Simulation summary

r2SCAN run on AuAg5F6 (No. 12) finished: electron mass (at 16° from a) = 0.73 m_e, electron mass (along b) = 1.2 m_e, electron mass (at 16° from the normal to the ab plane) = 2.3 m_e
r2SCAN+U run on Mg30SnVO32 (P4/mmm) finished: electron mass (in the ab plane) = 0.63 m_e, electron mass (along c) = 0.61 m_e
r2SCAN+rVV10 run on Ba4BiPBr2 (P2/m) finished: electron mass (at 16° from c) = 0.51 m_e, electron mass (across that direction) = 0.44 m_e
r2SCAN+U run on PaCo2CsO6 (No. 63) finished: electron mass (along b) = 9.1 m_e, electron mass (along a) = 17 m_e, electron mass (along c) = 35 m_e
r2SCAN run on LiGaSeS (Cc) finished: electron mass (at 10° from c) = 0.33 m_e, electron mass (along b) = 0.35 m_e, electron mass (at 10° from the normal to the bc plane) = 0.37 m_e
r2SCAN+U+rVV10 run on ordered TiI0.5Cl1.5 (No. 31) finished: electron mass (along b) = 4.0 m_e, electron mass (along a) = 5.5 m_e
r2SCAN+rVV10 run on C8H8N2Se (No. 14) finished: electron mass (at 16° from the normal to the bc plane) = 3.0 m_e, electron mass (at 16° from c) = 12 m_e, electron mass (along b) = 17 m_e
r2SCAN run on SrAl3B4O12 (No. 155) finished: electron mass (in the ab plane) = 6.3 m_e, electron mass (along c) = 38 m_e